an isolated pair of neutral Se and Te atoms (lowest electronic state found, head-on collision, by centre-of-mass energy) was studied in scalar-relativistic r²SCAN (remark: not checked against measurements), where its classical turning point at 1 eV equals 1.879 Å, its classical turning point at 3 eV equals 1.814 Å, its classical turning point at 10 eV equals 1.666 Å, its classical turning point at 30 eV equals 1.457 Å, its classical turning point at 100 eV equals 1.172 Å and its classical turning point at 300 eV equals 0.918 Å.
the nickel–niobium neutral-atom pair in isolation (lowest state identified, atoms colliding head-on, vs. initial relative kinetic energy) was studied in scalar-relativistic PBE0 (remark: not checked against measurements), where its classical turning point at 1 eV equals 1.691 Å, its classical turning point at 3 eV equals 1.597 Å, its classical turning point at 10 eV equals 1.430 Å, its classical turning point at 30 eV equals 1.239 Å, its classical turning point at 100 eV equals 1.009 Å and its classical turning point at 300 eV equals 0.800 Å.
Within scalar-relativistic r²SCAN, the krypton–zirconium neutral-atom pair in isolation (lowest state identified, atoms colliding head-on, vs. initial relative kinetic energy) (remark: not checked against measurements) is found to have a classical turning point at 300 eV of 0.895 Å, a classical turning point at 1000 eV of 0.634 Å and a classical turning point at 3000 eV of 0.4543 Å.
the chlorine–platinum neutral-atom pair in isolation (lowest state identified, atoms colliding head-on, vs. initial relative kinetic energy) was studied in scalar-relativistic MP2 (remark: not checked against measurements; lacks spin-orbit coupling, which matters here), where its classical turning point at 1 eV equals 1.667 Å, its classical turning point at 3 eV equals 1.608 Å, its classical turning point at 10 eV equals 1.476 Å, its classical turning point at 30 eV equals 1.295 Å and its classical turning point at 100 eV equals 1.056 Å.
the carbon–calcium neutral-atom pair in isolation (lowest state identified, atoms colliding head-on, vs. initial relative kinetic energy) was studied in scalar-relativistic r²SCAN (remark: not checked against measurements), where its classical turning point at 1000 eV equals 0.3209 Å and its classical turning point at 3000 eV equals 0.1922 Å.
an isolated pair of neutral Cl and Ba atoms (lowest electronic state found, head-on collision, by centre-of-mass energy) was studied in scalar-relativistic CCSD(T) (remark: not checked against measurements), where its classical turning point at 1 eV equals 1.974 Å, its classical turning point at 3 eV equals 1.896 Å, its classical turning point at 10 eV equals 1.718 Å, its classical turning point at 30 eV equals 1.470 Å, its classical turning point at 100 eV equals 1.158 Å and its classical turning point at 300 eV equals 0.861 Å.
Within scalar-relativistic PBE0, the oxygen–tantalum neutral-atom pair in isolation (lowest state identified, atoms colliding head-on, vs. initial relative kinetic energy) (remark: not checked against measurements; lacks spin-orbit coupling, which matters here) is found to have a classical turning point at 1 eV of 1.293 Å, a classical turning point at 3 eV of 1.264 Å, a classical turning point at 10 eV of 1.187 Å, a classical turning point at 30 eV of 1.056 Å and a classical turning point at 100 eV of 0.861 Å.
the vanadium–cobalt neutral-atom pair in isolation (lowest state identified, atoms colliding head-on, vs. initial relative kinetic energy) was studied in scalar-relativistic MP2 (remark: not checked against measurements), where its classical turning point at 100 eV equals 0.884 Å, its classical turning point at 300 eV equals 0.693 Å and its classical turning point at 1000 eV equals 0.510 Å.
Within scalar-relativistic CCSD(T), the magnesium–silicon neutral-atom pair in isolation (lowest state identified, atoms colliding head-on, vs. initial relative kinetic energy) (remark: not checked against measurements) is found to have a classical turning point at 1000 eV of 0.3659 Å and a classical turning point at 3000 eV of 0.2251 Å.
an isolated Cu⁰–Cu⁰ atom pair (lowest state identified, atoms colliding head-on, vs. initial relative kinetic energy) was studied in scalar-relativistic Hartree-Fock (remark: not checked against measurements), where its classical turning point at 1000 eV equals 0.536 Å and its classical turning point at 3000 eV equals 0.383 Å.
Within scalar-relativistic MP2, the cesium–platinum neutral-atom pair in isolation (lowest state identified, atoms colliding head-on, vs. initial relative kinetic energy) (remark: not checked against measurements; less sure, as one determinant describes the pair poorly) is found to have a classical turning point at 1000 eV of 0.776 Å.
the boron–germanium neutral-atom pair in isolation (lowest state identified, atoms colliding head-on, vs. initial relative kinetic energy) was studied in scalar-relativistic MP2 (remark: not checked against measurements), where its classical turning point at 1000 eV equals 0.3388 Å and its classical turning point at 3000 eV equals 0.2054 Å.